First-principles data

Q: What does LDA+U+SOC give for lead iron tantalate (Pb₂FeTaO₆) in I4/m (remark: not the ground state)?
A: The net magnetization is 0.5 μB/atom.